r2SCAN+rVV10 gives hexagonal NdAlO3 with 4H stacking (at equilibrium lattice parameters) (remark: not checked against measurements; the 4H hexagonal cell's phonons weren't tested) an energy relative to perovskite of 484.0 meV per formula unit.
DFT (LDA) predicts that defect-pyrochlore-type SrZrO3 (at equilibrium lattice parameters) (remark: not checked against measurements; the defect-pyrochlore cell's phonons weren't tested) has an energy relative to perovskite of 1489.3 meV per formula unit.
HSE06 on r2SCAN+rVV10 geometries predicts that defect-pyrochlore-type CaHfO3 (at equilibrium lattice parameters) (remark: not checked against measurements; the defect-pyrochlore cell is probably only metastable; the defect-pyrochlore cell is partly reconstructed; the defect-pyrochlore cell's phonons weren't tested) has an energy relative to perovskite of 1170.9 meV per formula unit.
DFT-PBEsol gives defect-pyrochlore-type AgNbO3 (at equilibrium lattice parameters) (remark: not checked against measurements; functionals give different forms of the defect-pyrochlore cell; the defect-pyrochlore cell's phonons weren't tested) an energy relative to perovskite of 218.9 meV per formula unit.
HSE06 on r2SCAN+rVV10 geometries predicts that defect-pyrochlore-type SrHfO3 (at equilibrium lattice parameters) (remark: not checked against measurements; the defect-pyrochlore cell's phonons weren't tested) has an energy relative to perovskite of 1564.7 meV per formula unit.
DFT-PBEsol predicts that hexagonal CdHfO3 with 4H stacking (at equilibrium lattice parameters) (remark: not checked against measurements; the 4H hexagonal cell's phonons weren't tested) has an energy relative to perovskite of 309.7 meV per formula unit.
DFT (LDA) gives hexagonal AgTaO3 with 4H stacking (at equilibrium lattice parameters) (remark: not checked against measurements; the 4H hexagonal cell's phonons weren't tested) an energy relative to perovskite of 425.8 meV per formula unit.
DFT-PBEsol predicts that defect-pyrochlore-type SrCeO3 (at equilibrium lattice parameters) (remark: not checked against measurements; the defect-pyrochlore cell is probably only metastable; the defect-pyrochlore cell is partly reconstructed; the defect-pyrochlore cell's phonons weren't tested) has an energy relative to perovskite of 313.1 meV per formula unit.
DFT-PBEsol gives defect-pyrochlore-type BaSnO3 (at equilibrium lattice parameters) (remark: not checked against measurements; the defect-pyrochlore cell's phonons weren't tested) an energy relative to perovskite of 1263.9 meV per formula unit.
DFT-PBEsol gives ilmenite-type PbSnO3 (stress-free) (remark: not checked against measurements; the ilmenite-type cell's phonons weren't tested) an energy relative to perovskite of -160.2 meV per formula unit.
r2SCAN+rVV10 predicts that defect-pyrochlore-type KNbO3 (at equilibrium lattice parameters) (remark: not checked against measurements; the defect-pyrochlore cell's phonons weren't tested) has an energy relative to perovskite of 385.3 meV per formula unit.
r2SCAN+rVV10 predicts that ilmenite-type GdAlO3 (stress-free) (remark: not checked against measurements; the ilmenite-type cell's phonons weren't tested) has an energy relative to perovskite of 1170.4 meV per formula unit.